Calculated properties

reaction in water in which HF, acting with HCl, cleaves the Si–O bond of a SiF<sub>3</sub>-OSi(OH)<sub>3</sub> cluster used to model SiO<sub>2</sub>, associative mechanism, 3 additional explicit waters, preformed etchant complex at 1 mol/L; ωB97M-V/C-PCM//B3LYP-D4 (remark: this method missed its lab check); free energy of the pre-reaction complex with respect to the isolated reactants at 25 °C: 16.9 kJ mol⁻¹; ΔG<sub>TS1</sub> referenced to the separate reactants (Si–F bond making and H transfer, T = 25 °C): 36.3 kJ mol⁻¹; free energy of intermediate 1 (adduct) at 25 °C with respect to the separated reactants: 27.1 kJ mol⁻¹; ΔG‡ of TS2 (Si–O bond making with H transfer, 25 °C) measured from the separated reactants: 41.5 kJ mol⁻¹; relative free energy at 25 °C of the adduct formed as the second intermediate, with the sum of the isolated reactants set to zero: 35.2 kJ mol⁻¹; relative Gibbs energy of intermediate 3 (adduct, 25 °C, separated reactants = 0): 25.6 kJ mol⁻¹
amorphous SiO<sub>2</sub> with 4.1×10¹⁴ OH/cm², MoO2Cl2 adsorbed on a full inhibitor layer of (3-aminopropyl)triethoxysilane (bound by APTES + H* → SiC7H18NO2* + C2H6O; 1.4 per nm²), cell footprint 1.45 nm²; rev-vdW-DF2//r²SCAN+rVV10 (remark: not checked against measurements; one patch of a glass that a learned potential made; the slab has a lower form); ΔE<sub>ads</sub> for the molecularly adsorbed state (negative = stable): -0.85 eV
TaI(ads) + H(ads) → Ta(ads) + HI(ads) on Si-terminated TaSi<sub>2</sub>(10-12); RPBE//rev-vdW-DF2 (remark: this method puts whole depositions too far uphill); ΔE<sub>rxn</sub> (species adsorbed separately): 2.62 eV
rock-salt MgO, Cu substitutional on Mg (Cu<sub>Mg</sub>), 1×10²⁰ cm⁻³ of defects in the -1 charge state, neglecting phonon-carrier scattering; PBEsol (partly with r²SCAN force constants) + T-matrix and Boltzmann transport (remark: the same calculation in r2SCAN missed its lab check on dopants that give free carriers; the defect's scattering is probably a little low); average phonon-defect relaxation rate 1/τ at 2 THz, force-constant change only: 0.44 ns⁻¹; average phonon-defect relaxation rate 1/τ at 3 THz, force-constant change only: 2.6 ns⁻¹; average phonon-defect relaxation rate 1/τ at 4 THz, force-constant change only: 56 ns⁻¹; average phonon-defect relaxation rate 1/τ at 6 THz, force-constant change only: 43 ns⁻¹; average phonon-defect relaxation rate 1/τ at 8 THz, force-constant change only: 81 ns⁻¹; average phonon-defect relaxation rate 1/τ at 12 THz, force-constant change only: 100 ns⁻¹
aqueous conversion of [Mn(HO2)(OH)(H2O)4] (octahedral, sextet, ligand bound by 1 O, protonated at O) to [Mn(HO2)(OH)(H2O)3] (trigonal bipyramidal, sextet, ligand bound by 1 O, protonated at O), balanced by liquid water; ligand, in any protonation state: peroxide; r²SCAN-D4/SMD//B3LYP-D4 with no outer waters (remark: not checked against measurements); standard Gibbs energy difference (products − reactants) at 25 °C: -7.7 kJ mol⁻¹
Si–Br bond rupture by F⁻(aq) in the post-halogen-etch silicon model cluster SiH(SiH<sub>3</sub>)<sub>2</sub>–Br, 3 additional explicit water molecules, 1 M etchant, associative mechanism; r²SCAN-D4/SMD//B3LYP-D4 (remark: this method missed its lab check; rough, as its top isn't a saddle); largest free energy barrier at 25 °C measured from the reactants or any preceding minimum: 32.0 kJ mol⁻¹; log10(k<sub>Eyring</sub>/s⁻¹) per bond at 25 °C with 1 mol/L etchant: 7.2
β-Si<sub>3</sub>N<sub>4</sub>(0001) with 6.0 OH/nm² and 6.0 NH/nm², reaction O-H* + Mo(cht)(CO)3 → O-Mo(CO)3(cht·H)* (Mo(cht)(CO)3 = tricarbonyl(cycloheptatriene)molybdenum), cell footprint 1.50 nm²; r²SCAN+rVV10 (remark: not checked against measurements; the slab has a lower form); reaction energy before product desorption, relative to the separated reactants: -0.54 eV
amorphous Al<sub>2</sub>O<sub>3</sub> with 7.2×10¹⁴ OH/cm², reaction C6H6O3P* + H* → C6H6 + HO3P* at a full inhibitor layer of phenylphosphonic acid (bound by PhPO3H2 + OH* → PC6H6O3* + H2O; 3.6 per nm²), cell footprint 1.11 nm²; transition-state theory on rev-vdW-DF2//r²SCAN+rVV10 (remark: r2SCAN+rVV10 missed its lab check on layers' densities and losses; one patch of a glass that a learned potential made; the slab has a lower form); −k<sub>B</sub> d ln k<sub>des</sub>/d(1/T) of the gaseous product at 250 °C: 0.37 eV; 250 °C desorption rate constant of the gaseous product, as log10(k/s⁻¹): 11.4